## CuZnP<sub>2</sub>O<sub>7</sub> in P-1
r2SCAN shifted to the HSE06 gap results
n(0): 1.72
high-frequency dielectric constant: 2.95
refractive index n (λ = 589 nm): 1.74
double refraction at long wavelengths: 0.117
birefringence at a wavelength of 589 nm: 0.135
Abbe coefficient: 40

## Na3CeI4Br2 in C2
r2SCAN+U shifted to the HSE06 gap results
n(0): 1.73
high-frequency dielectric constant: 3.00
refractive index n (λ = 589 nm): 1.76
double refraction at long wavelengths: 0.024
birefringence at a wavelength of 589 nm: 0.027
Abbe coefficient: 36

## Ba<sub>3</sub>Sn<sub>2</sub>Sb<sub>4</sub> in C2/c
r2SCAN+rVV10 shifted to the HSE06 gap results
n(0): 3.45
high-frequency dielectric constant: 11.9
refractive index n (λ = 589 nm): 3.71
double refraction at long wavelengths: 0.303
birefringence at a wavelength of 589 nm: 0.883
absorption threshold for vertical transitions at α = 1 μm⁻¹: 1.09 eV

## Na2SnSe3 in P21/c
r2SCAN+rVV10 shifted to the HSE06 gap results
n(0): 2.34
high-frequency dielectric constant: 5.48
refractive index n (λ = 589 nm): 2.57
double refraction at long wavelengths: 0.111
birefringence at a wavelength of 589 nm: 0.114
absorption threshold for vertical transitions at α = 1 μm⁻¹: 2.39 eV

## SrGa<sub>4</sub>Se<sub>7</sub> in Pmn2<sub>1</sub>
r2SCAN+rVV10 shifted to the HSE06 gap results
n(0): 2.53
high-frequency dielectric constant: 6.39
refractive index n (λ = 589 nm): 2.71
double refraction at long wavelengths: 0.104
birefringence at a wavelength of 589 nm: 0.130
Abbe coefficient: 10

## K<sub>3</sub>LuGe<sub>2</sub>O<sub>7</sub> in P6<sub>3</sub>/mmc
r2SCAN shifted to the HSE06 gap results
n(0): 1.65
high-frequency dielectric constant: 2.73
refractive index n (λ = 589 nm): 1.67
double refraction at long wavelengths: 0.001
birefringence at a wavelength of 589 nm: 0.002
Abbe coefficient: 47

## Ca<sub>3</sub>FeN<sub>3</sub> in Cmcm
r2SCAN shifted to the HSE06 gap results
n(0): 2.52
high-frequency dielectric constant: 6.34
refractive index n (λ = 589 nm): 2.41
double refraction at long wavelengths: 0.423
birefringence at a wavelength of 589 nm: 0.178
absorption threshold for vertical transitions at α = 1 μm⁻¹: 1.85 eV

## silver hexafluorotantalate in P4<sub>2</sub>/mcm
r2SCAN shifted to the HSE06 gap results
n(0): 1.57
high-frequency dielectric constant: 2.48
refractive index n (λ = 589 nm): 1.59
double refraction at long wavelengths: 0.007
birefringence at a wavelength of 589 nm: 0.007
Abbe coefficient: 55

## thallium difluorophosphate in Cmcm
r2SCAN+rVV10 shifted to the HSE06 gap results
n(0): 1.68
high-frequency dielectric constant: 2.84
refractive index n (λ = 589 nm): 1.71
double refraction at long wavelengths: 0.080
birefringence at a wavelength of 589 nm: 0.086
Abbe coefficient: 40

## C<sub>4</sub>H<sub>4</sub>N<sub>6</sub>O<sub>7</sub> in P-1
r2SCAN+rVV10 shifted to the HSE06 gap results
n(0): 1.71
high-frequency dielectric constant: 2.92
refractive index n (λ = 589 nm): 1.74
double refraction at long wavelengths: 0.214
birefringence at a wavelength of 589 nm: 0.230
Abbe coefficient: 29

## KY(SeO<sub>3</sub>)<sub>2</sub> in Pnma
r2SCAN shifted to the HSE06 gap results
n(0): 1.75
high-frequency dielectric constant: 3.06
refractive index n (λ = 589 nm): 1.78
double refraction at long wavelengths: 0.104
birefringence at a wavelength of 589 nm: 0.112
Abbe coefficient: 40

## RbNaTcBr<sub>6</sub> in P-31c
r2SCAN+rVV10 shifted to the HSE06 gap results
n(0): 1.90
high-frequency dielectric constant: 3.61
refractive index n (λ = 589 nm): 2.01
double refraction at long wavelengths: 0.005
birefringence at a wavelength of 589 nm: 0.010
Abbe coefficient: 9.3

## BaRh<sub>4</sub>S<sub>8</sub> in C2/m
r2SCAN shifted to the HSE06 gap results
n(0): 3.48
high-frequency dielectric constant: 12.1
refractive index n (λ = 589 nm): 4.61
double refraction at long wavelengths: 0.109
birefringence at a wavelength of 589 nm: 0.185
absorption threshold for vertical transitions at α = 1 μm⁻¹: 1.95 eV

## Ba3ZnB5O10(PO4) in Pmn21
r2SCAN shifted to the HSE06 gap results
n(0): 1.67
high-frequency dielectric constant: 2.80
refractive index n (λ = 589 nm): 1.69
double refraction at long wavelengths: 0.023
birefringence at a wavelength of 589 nm: 0.024
Abbe coefficient: 72
measured: size of the birefringence 0.033 (single crystal, at 1064 nm, minimum deviation)

## Fr2NaFeF6 in Fm-3m
r2SCAN+U shifted to the HSE06 gap results
n(0): 1.58
high-frequency dielectric constant: 2.48
refractive index n (λ = 589 nm): 1.59
Abbe coefficient: 61
absorption threshold for vertical transitions at α = 1 μm⁻¹: 5.87 eV
calculated absorption edge offset above E<sub>g</sub>: 0.54 eV

## FeZr<sub>2</sub>F<sub>11</sub> in Ibam
r2SCAN+U shifted to the HSE06 gap results
n(0): 1.55
high-frequency dielectric constant: 2.41
refractive index n (λ = 589 nm): 1.57
double refraction at long wavelengths: 0.030
birefringence at a wavelength of 589 nm: 0.033
Abbe coefficient: 50

## Dy<sub>4</sub>Si<sub>2</sub>O<sub>7</sub>S<sub>3</sub> in I4<sub>1</sub>/amd
r2SCAN shifted to the HSE06 gap results
n(0): 2.16
high-frequency dielectric constant: 4.68
refractive index n (λ = 589 nm): 2.23
double refraction at long wavelengths: 0.004
birefringence at a wavelength of 589 nm: 0.007
Abbe coefficient: 23

## NaCdMnCl<sub>5</sub> in C2/c
r2SCAN+U+rVV10 shifted to the HSE06 gap results
n(0): 1.73
high-frequency dielectric constant: 3.00
refractive index n (λ = 589 nm): 1.76
double refraction at long wavelengths: 0.013
birefringence at a wavelength of 589 nm: 0.015
Abbe coefficient: 36

## Sr<sub>2</sub>GeSe<sub>3</sub> in C2/c
r2SCAN+rVV10 shifted to the HSE06 gap results
n(0): 2.61
high-frequency dielectric constant: 6.80
refractive index n (λ = 589 nm): 2.86
double refraction at long wavelengths: 0.137
birefringence at a wavelength of 589 nm: 0.165
Abbe coefficient: 7.4

## KYVBr<sub>6</sub> in P-31c
r2SCAN+U+rVV10 shifted to the HSE06 gap results
n(0): 1.79
high-frequency dielectric constant: 3.19
refractive index n (λ = 589 nm): 1.82
double refraction at long wavelengths: 0.026
birefringence at a wavelength of 589 nm: 0.030
Abbe coefficient: 31

## celestite (strontium sulfate)
r2SCAN shifted to the HSE06 gap results
n(0): 1.65
high-frequency dielectric constant: 2.73
refractive index n (λ = 589 nm): 1.66
double refraction at long wavelengths: 0.020
birefringence at a wavelength of 589 nm: 0.020
Abbe coefficient: 84
measured: refractive index 1.622 (celestine), size of the birefringence 0.009 (celestine, at 589 nm, gamma minus alpha)

## Ra(H<sub>2</sub>PO<sub>2</sub>)<sub>2</sub> in Ccce
r2SCAN+rVV10 shifted to the HSE06 gap results
n(0): 1.64
high-frequency dielectric constant: 2.70
refractive index n (λ = 589 nm): 1.66
double refraction at long wavelengths: 0.014
birefringence at a wavelength of 589 nm: 0.014
Abbe coefficient: 58

## UHTe2 in R3m
r2SCAN+rVV10 shifted to the HSE06 gap results
n(0): 4.16
high-frequency dielectric constant: 17.3
refractive index n (λ = 589 nm): 3.73
double refraction at long wavelengths: 0.988
birefringence at a wavelength of 589 nm: 0.696
absorption threshold for vertical transitions at α = 1 μm⁻¹: 0.87 eV

## KNaZnCl<sub>4</sub> in P2<sub>1</sub>/m
r2SCAN+rVV10 shifted to the HSE06 gap results
n(0): 1.64
high-frequency dielectric constant: 2.68
refractive index n (λ = 589 nm): 1.66
double refraction at long wavelengths: 0.015
birefringence at a wavelength of 589 nm: 0.015
Abbe coefficient: 47

## K<sub>3</sub>Y<sub>3</sub>TeS<sub>8</sub> in R-3m
r2SCAN+rVV10 shifted to the HSE06 gap results
n(0): 2.43
high-frequency dielectric constant: 5.91
refractive index n (λ = 589 nm): 2.71
double refraction at long wavelengths: 0.253
birefringence at a wavelength of 589 nm: 0.430
absorption threshold for vertical transitions at α = 1 μm⁻¹: 2.64 eV

## CaNp(PO4)2 in C2
r2SCAN shifted to the HSE06 gap results
n(0): 1.77
high-frequency dielectric constant: 3.12
refractive index n (λ = 589 nm): 1.79
double refraction at long wavelengths: 0.058
birefringence at a wavelength of 589 nm: 0.059
Abbe coefficient: 39

## KBi<sub>3</sub>O<sub>4</sub>I<sub>2</sub> in Amm2
r2SCAN shifted to the HSE06 gap results
n(0): 2.34
high-frequency dielectric constant: 5.47
refractive index n (λ = 589 nm): 2.48
double refraction at long wavelengths: 0.159
birefringence at a wavelength of 589 nm: 0.202
Abbe coefficient: 12

## MnSn<sub>2</sub>Cl<sub>6</sub> in P4<sub>2</sub>/mnm
r2SCAN+U+rVV10 shifted to the HSE06 gap results
n(0): 2.07
high-frequency dielectric constant: 4.29
refractive index n (λ = 589 nm): 2.17
double refraction at long wavelengths: 0.023
birefringence at a wavelength of 589 nm: 0.013
Abbe coefficient: 14

## (NH<sub>4</sub>)<sub>3</sub>Ta<sub>2</sub>(NH)<sub>3</sub>Cl<sub>7</sub> in Cmcm
r2SCAN+rVV10 shifted to the HSE06 gap results
n(0): 1.91
high-frequency dielectric constant: 3.63
refractive index n (λ = 589 nm): 1.99
double refraction at long wavelengths: 0.084
birefringence at a wavelength of 589 nm: 0.134
Abbe coefficient: 13

## iron oxyfluoride in I4<sub>1</sub>/a
r2SCAN+U shifted to the HSE06 gap results
n(0): 1.98
high-frequency dielectric constant: 3.92
refractive index n (λ = 589 nm): 2.06
double refraction at long wavelengths: 0.017
birefringence at a wavelength of 589 nm: 0.011
Abbe coefficient: 16

## Ca<sub>4</sub>BiNTe in Cmcm
r2SCAN+rVV10 shifted to the HSE06 gap results
n(0): 2.73
high-frequency dielectric constant: 7.44
refractive index n (λ = 589 nm): 3.17
double refraction at long wavelengths: 0.076
birefringence at a wavelength of 589 nm: 0.180
absorption threshold for vertical transitions at α = 1 μm⁻¹: 1.74 eV

## C<sub>13</sub>H<sub>13</sub>NOS in P2<sub>1</sub>
r2SCAN+rVV10 shifted to the HSE06 gap results
n(0): 1.82
high-frequency dielectric constant: 3.32
refractive index n (λ = 589 nm): 1.89
double refraction at long wavelengths: 0.232
birefringence at a wavelength of 589 nm: 0.278
Abbe coefficient: 14